Q: What does r2SCAN ΔSCF on r2SCAN+rVV10 geometries give for a C atom (in a molecule with no bond to the surface; bonded to H and 2 C; one of 2 alike) of intact adsorbed thiophene on OH-terminated amorphous HfO2 (6.7 OH nm⁻²) (coverage 0.84 per nm²) (remark: not checked against measurements; one small patch, and a learned potential made the glass)?
A: The core-level C 1s binding-energy shift (relative to C bonded to H and 2 C in gaseous thiophene) is -0.99 eV, the initial-state part of the C 1s shift (relative to C bonded to H and 2 C in gaseous thiophene) is 0.21 eV and the final-state (screening) part of the C 1s shift (relative to C bonded to H and 2 C in gaseous thiophene) is -1.20 eV.

Task: estimate the PBEsol ΔSCF on r2SCAN+rVV10 geometries result for a C atom (in C3H9NOZr; bonded to 2 H, N and C) of the adsorbed product of the step (O)2Zr(NEtMe)2* + H2O → (O)2Zr(NEtMe)(OH)* + HNEtMe (earlier: Zr(NEtMe)4 binds at O-H and loses NEtMe as HNEtMe, then the grafted group loses NEtMe as HNEtMe to another O-H) on hydroxylated m-ZrO2(-111) slab with 4.5 bridge-bonded OH per nm² of surface (coverage 0.75 per nm²) (remark: not checked against measurements; the product may have lower forms).
Answer: core-level C 1s binding-energy shift (relative to C bonded to 2 H, N and C in gaseous Zr(NEtMe)4) -0.47 eV

Q: What does r2SCAN ΔSCF on r2SCAN+rVV10 geometries give for a C atom (bonded to 2 H, C and Si) of intact adsorbed (3-aminopropyl)triethoxysilane on Ru(0001)-p(2×2)-O (θ = 1/4, hcp sites) (coverage 0.57 per nm²) (remark: not checked against measurements)?
A: The core-level C 1s binding-energy shift (relative to C bonded to 2 H, C and Si in gaseous APTES, after adding the adsorbate-free surface's work function) is 0.55 eV, the initial-state part of the C 1s shift (relative to C bonded to 2 H, C and Si in gaseous APTES, after adding the adsorbate-free surface's work function) is 2.08 eV and the final-state (screening) part of the C 1s shift (relative to C bonded to 2 H, C and Si in gaseous APTES, after adding the adsorbate-free surface's work function) is -1.53 eV.

Q: What does r2SCAN ΔSCF on r2SCAN+rVV10 geometries give for a C atom (in C2H3O; bonded to 3 H and C) of reacted acetic acid (split into C2H3O (on Ti) and OH (on Ti)) on bare Ti(0001) surface (coverage 0.84 per nm²) (remark: not checked against measurements; other products may be lower)?
A: The core-level C 1s binding-energy shift (relative to C bonded to 3 H and C in gaseous AcOH, after adding the adsorbate-free surface's work function) is -2.00 eV, the initial-state part of the C 1s shift (relative to C bonded to 3 H and C in gaseous AcOH, after adding the adsorbate-free surface's work function) is 0.71 eV and the final-state (screening) part of the C 1s shift (relative to C bonded to 3 H and C in gaseous AcOH, after adding the adsorbate-free surface's work function) is -2.71 eV.

Task: estimate the r2SCAN ΔSCF on r2SCAN+rVV10 geometries result for a C atom (bonded to H, N and C, and to Ta of the surface; C-N 1.40 Å, C-C 1.43 Å, C-surface Ta 2.27 Å) of intact adsorbed pyridine on bare Ta(110) surface (coverage 0.81 per nm²) (remark: not checked against measurements).
Answer: core-level C 1s binding-energy shift (relative to C bonded to H, N and C in gaseous pyridine, after adding the adsorbate-free surface's work function) -1.27 eV, initial-state part of the C 1s shift (relative to C bonded to H, N and C in gaseous pyridine, after adding the adsorbate-free surface's work function) 1.82 eV and final-state (screening) part of the C 1s shift (relative to C bonded to H, N and C in gaseous pyridine, after adding the adsorbate-free surface's work function) -3.09 eV

Q: What does r2SCAN ΔSCF on r2SCAN+rVV10 geometries give for a C atom (in C6H16NSi; bonded to H, N and 2 C; one of 2 alike) of reacted SiH3(NiPr2) (split into C6H16NSi (on Cu and O) and H (on Cu)) on bare Cu2O (111) substrate (coverage 0.81 per nm²) (remark: not checked against measurements; another termination may be more stable; the surface is metastable, as it has a lower form; includes a rearrangement of the slab; other products may be lower; less sure, as electrons probably drifted into a level that the hole pulls down)?
A: The core-level C 1s binding-energy shift (relative to C bonded to H, N and 2 C in gaseous SiH3(NiPr2)) is 0.09 eV and the final-state (screening) part of the C 1s shift (relative to C bonded to H, N and 2 C in gaseous SiH3(NiPr2)) is -1.43 eV.

Q: What does all-electron r2SCAN ΔSCF on r2SCAN+rVV10 geometries give for a C atom (bonded to 2 H and C; one of 2 alike) of gaseous ethylene (C2H4) (isolated molecule)?
A: The core-level C 1s binding-energy shift (relative to C bonded to 4 H in gaseous CH4) is 0.00 eV.

Task: estimate the all-electron r2SCAN ΔSCF on r2SCAN+rVV10 geometries result for a C atom (bonded to 3 H and Si; one of 3 alike) of gaseous hydroxytrimethylsilane (SiMe3(OH)) (isolated molecule).
Answer: core-level C 1s binding-energy shift (relative to C bonded to 4 H in gaseous CH4) -0.97 eV

Task: estimate the PBEsol ΔSCF on r2SCAN+rVV10 geometries result for a C atom (bonded to 3 H and N; C-N 1.48 Å; one of 7 alike) of intact adsorbed Hf(NMe2)4 on Si3N4 (amorphous, 4.3 NH2 + 4.3 NH per nm²) (coverage 0.86 per nm²) (remark: not checked against measurements; one small patch, and a learned potential made the glass; the surface is metastable, as it has a lower form; a bond of the surface opens).
Answer: core-level C 1s binding-energy shift (relative to C bonded to 3 H and N in gaseous Hf(NMe2)4, a mean over 8 such atoms) -1.14 eV

Task: estimate the r2SCAN ΔSCF on r2SCAN+rVV10 geometries result for a C atom (in C2H6AlO; bonded to 3 H and Al) of the adsorbed product of the step O-AlMe2* + H2O2 → O-AlMe(OMe)* + H2O (earlier: AlMe3 monomer binds at O-H and loses Me as CH4) on hydroxylated α-Al2O3(0001) (15.3 bridging OH/nm²) (coverage 0.73 per nm²) (remark: not checked against measurements; the product may have lower forms).
Answer: core-level C 1s binding-energy shift (relative to C bonded to 3 H and Al in gaseous AlMe3) -1.68 eV, initial-state part of the C 1s shift (relative to C bonded to 3 H and Al in gaseous AlMe3) -0.85 eV and final-state (screening) part of the C 1s shift (relative to C bonded to 3 H and Al in gaseous AlMe3) -0.83 eV

Task: estimate the PBEsol ΔSCF on r2SCAN+rVV10 geometries result for a C atom (in C2H8NOTi; bonded to 3 H and N; one of 2 alike) of the adsorbed product of the step (O)2Ti(NMe2)2* + H2O → (O)2Ti(NMe2)(OH)* + HNMe2 (earlier: Ti(NMe2)4 binds at O-H and loses NMe2 as HNMe2, then the grafted group loses NMe2 as HNMe2 to another O-H) on OH-terminated anatase TiO2(001) (4.7 terminal OH nm⁻²) (coverage 0.78 per nm²) (remark: not checked against measurements; the real surface's full reconstruction is left out; one NMe2 had taken a further hydrogen beforehand, which the equation doesn't show; the product may have lower forms).
Answer: core-level C 1s binding-energy shift (relative to C bonded to 3 H and N in gaseous Ti(NMe2)4, a mean over 8 such atoms) 1.23 eV

Q: What does r2SCAN ΔSCF on HSE06 geometries give for a C atom (bonded to 1 H at 1.09 Å and 3 Si at 1.86 to 1.90 Å; bonded to the added H; 2.2 Å into the 4H-SiC from the interface) at a Si vacancy with added 2 H (charge 0; 2.1 Å into the 4H-SiC from the interface) in a stack of SiO2 on 4H-SiC(11-20) (remark: atoms' shifts narrowly missed their lab check; one small model of the interface)?
A: The core-level C 1s binding-energy shift (relative to the mean line inside the 4H-SiC without the defect) is 0.09 eV.

Q: What does RPBE ΔSCF on r2SCAN+rVV10 geometries give for a C atom (bonded to 2 H and 2 C; one of 2 alike) of intact adsorbed BuOH on bare Cu(111) surface (coverage 1.14 per nm²) (remark: not checked against measurements; the hole is probably overscreened in this small cell)?
A: The core-level C 1s binding-energy shift (relative to C bonded to 2 H and 2 C in gaseous BuOH, a mean over 2 such atoms, after adding the adsorbate-free surface's work function) is -0.93 eV.

Q: What does HSE06 ΔSCF on r2SCAN+rVV10 geometries give for a C atom (in C5H7O2, which has no bond to the surface; bonded to 3 H and C; one of 2 alike) of reacted acetylacetone (enol) (split into C5H7O2 (with no bond to the surface) and H (on N)) on (10-10)-oriented AlN whose outermost Al atoms each carry one NH2 and whose outermost N atoms each carry one H (coverage 1.08 per nm²) (remark: not checked against measurements; other products may be lower)?
A: The core-level C 1s binding-energy shift (relative to C bonded to 3 H and C in gaseous Hacac, a mean over 2 such atoms) is -1.75 eV.

Q: What does PBEsol ΔSCF on r2SCAN geometries give for Na on C's site in C in Fd-3m (charge -3, atom: C with 3 C at 1.46 Å and 1 Na at 1.89 Å, 1.9 Å from the defect) (remark: such values missed their lab check; one k-point can split like atoms by about 0.3 eV)?
A: The core-level C 1s binding-energy shift (relative to the perfect crystal) is -5.87 eV.

Task: estimate the PBEsol ΔSCF on r2SCAN+rVV10 geometries result for a C atom (in C2H6N; bonded to 3 H and N; one of 2 alike) of the adsorbed product of the step Hf(NMe2)4 → Hf(NMe2)3* + NMe2* on bare Rh(111) surface (coverage 1.01 per nm²) (remark: not checked against measurements; the product may have lower forms).
Answer: core-level C 1s binding-energy shift (relative to C bonded to 3 H and N in gaseous Hf(NMe2)4, a mean over 8 such atoms, after adding the adsorbate-free surface's work function) -0.51 eV

Task: estimate the PBEsol ΔSCF on r2SCAN+rVV10 geometries result for a C atom (bonded to O and 3 C; C-O 1.42 Å, C-C 1.53 Å) of intact adsorbed Hf(OtBu)4 on bare Mo(110) surface (coverage 0.65 per nm²) (remark: not checked against measurements; the hole is probably overscreened in this small cell; a charge-transfer final state, so the main line may lie higher).
Answer: core-level C 1s binding-energy shift (relative to C bonded to O and 3 C in gaseous Hf(OtBu)4, after adding the adsorbate-free surface's work function) -0.19 eV

Task: estimate the r2SCAN ΔSCF on r2SCAN+rVV10 geometries result for a C atom (in C5H9O2; bonded to 2 C and O) of reacted acetylacetone (enol) (turned into C5H9O2 (with H from the slab, on Si)) on α-cristobalite-phase SiO2(101) with 4.9 surface Si-H species per nm² (coverage 0.61 per nm²) (remark: not checked against measurements; other products may be lower).
Answer: core-level C 1s binding-energy shift (relative to C bonded to O and 2 C in gaseous Hacac, 1.31, 1.38 and 1.49 Å from its heavy neighbours) -1.42 eV, initial-state part of the C 1s shift (relative to C bonded to O and 2 C in gaseous Hacac, 1.31, 1.38 and 1.49 Å from its heavy neighbours) -0.83 eV and final-state (screening) part of the C 1s shift (relative to C bonded to O and 2 C in gaseous Hacac, 1.31, 1.38 and 1.49 Å from its heavy neighbours) -0.59 eV

Q: What does r2SCAN ΔSCF on r2SCAN+rVV10 geometries give for a C atom (in C6H6N; bonded to H and 2 C; one of 5 alike) of the adsorbed product of the step OH* + aniline → NHPh* + H2O on hydroxyl-terminated hexagonal La2O3(0001) with a surface OH density of 10.0 nm⁻² (coverage 0.83 per nm²) (remark: not checked against measurements; one of several forms of this termination; the surface is metastable, as it has a lower form; the product may have lower forms; a little less sure, as it converged slowly)?
A: The core-level C 1s binding-energy shift (relative to C bonded to H and 2 C in gaseous aniline, C-C 1.39 to 1.40 Å) is -1.93 eV and the final-state (screening) part of the C 1s shift (relative to C bonded to H and 2 C in gaseous aniline, C-C 1.39 to 1.40 Å) is -1.32 eV.

Task: estimate the HSE06 ΔSCF on r2SCAN geometries result for the oxygen–carbon complex (O_i–C_i) in 4H-silicon carbide (4H polytype, charge -2, on the C site with 4 Si at 1.88 to 1.90 Å, atom: C with 1 O at 1.44 Å, 1 C at 1.47 Å and 2 Si at 1.74 to 1.88 Å, part of the defect) (remark: such values missed their lab check).
Answer: core-level C 1s binding-energy shift (relative to the mean over C's sites in the perfect crystal) -0.13 eV

Task: estimate the PBEsol ΔSCF on r2SCAN+rVV10 geometries result for a C atom (bonded to O and Co, and to Ru of the surface; one of 2 alike) of intact adsorbed dicobalt hexacarbonyl tert-butylacetylene on bare RuAl (110) substrate (coverage 1.00 per nm²) (remark: not checked against measurements; partly dissociated, with a bond stretched by over 18%; at best metastable, as a reacted form is lower).
Answer: core-level C 1s binding-energy shift (relative to C bonded to O and Co in gaseous CCTBA, a mean over 6 such atoms, after adding the adsorbate-free surface's work function) -3.05 eV

Task: estimate the r2SCAN ΔSCF on r2SCAN+rVV10 geometries result for a C atom (in C8H24HfN4; bonded to 3 H and N; C-N 1.48 Å; one of 2 alike) of reacted Hf(NMe2)4 (turned into C8H24ClHfN4 (with Cl from the slab, on Ge)) on (2×1)-reconstructed Ge(100) surface with each dimer atom capped by one Cl (coverage 0.78 per nm²) (remark: not checked against measurements; other products may be lower).
Answer: core-level C 1s binding-energy shift (relative to C bonded to 3 H and N in gaseous Hf(NMe2)4, a mean over 8 such atoms) -0.30 eV, initial-state part of the C 1s shift (relative to C bonded to 3 H and N in gaseous Hf(NMe2)4, a mean over 8 such atoms) 1.56 eV and final-state (screening) part of the C 1s shift (relative to C bonded to 3 H and N in gaseous Hf(NMe2)4, a mean over 8 such atoms) -1.86 eV

Task: estimate the PBEsol ΔSCF on r2SCAN+rVV10 geometries result for a C atom (bonded to 3 H and B; one of 3 alike) of intact adsorbed BMe3 on Si(100)-2×1 surface saturated with H–Si–Si–OH dimers, all oriented the same way within a row (coverage 0.85 per nm²) (remark: not checked against measurements; the surface is metastable, as it has a lower form).
Answer: core-level C 1s binding-energy shift (relative to C bonded to 3 H and B in gaseous BMe3) -2.38 eV

Q: What does RPBE ΔSCF on r2SCAN+rVV10 geometries give for a C atom (bonded to 3 H and N, and to W of the surface) of intact adsorbed Ta(NMe2)5 on bare W(110) surface (coverage 0.88 per nm²) (remark: not checked against measurements; partly dissociated, with a bond stretched by over 18%; at best metastable, as a reacted form is lower)?
A: The core-level C 1s binding-energy shift (relative to C bonded to 3 H and N in gaseous Ta(NMe2)5, after adding the adsorbate-free surface's work function) is -0.63 eV.